compound, case, functional, remark, result
"F-containing amorphous HfO2 (restructured, HF uptake of 1.7 molecules nm⁻²)", 1.20 nm² cell, r2SCAN+rVV10, "a rebuilt layer, which a real surface needn't reach; from a provisional projection; one patch of a glass that a learned potential made", mean ICOHP of the intact back bonds to Hf before the modification (lifted surface O bonded to 2 H of the added atoms) -6.34 eV; mean ICOHP of the intact back bonds to Hf after the modification (lifted surface O bonded to 2 H of the added atoms) -3.52 eV
gas-phase reaction WCl3(OH)3 → WCl2(OH)3 + Cl, -, PBE0-D3(BJ), -, W-Cl distance to the leaving ligand in the reactant 2.388 Å; total Wiberg-Mayer bond order to the leaving ligand 0.73; relaxed force constant of the bond that breaks 146 N/m; Bader charge on the leaving ligand in the reactant -0.58 e; electronic dissociation energy to unrelaxed fragments 329 kJ/mol
amorphous Al3O3N network, one Ar atom, transition-state theory on PBE0-D3(BJ) on r2SCAN+rVV10 geometries, "not checked against measurements; a learned potential made the glass; uncertain by an order of magnitude or more; a real film may be far more permeable; in some cells one of the path's saddles is unconfirmed, so the barrier may be too low, or a lower path may be missing", "log10 of the permeability in mol/(m s Pa) (dilute gas, 25 °C, median over 5 cells) -106.3; log10 of the permeability in mol/(m s Pa) (dilute gas, 200 °C, median over 5 cells) -72.0; log10 of the permeability in mol/(m s Pa) (dilute gas, 400 °C, median over 5 cells) -54.7"
isolated neutral S–Pt diatomic system, "lowest electronic state found, head-on collision, by centre-of-mass energy", scalar-relativistic Hartree-Fock, not checked against measurements, distance of closest approach (at 300 eV) 0.831 Å; distance of closest approach (at 1000 eV) 0.594 Å; distance of closest approach (at 3000 eV) 0.4182 Å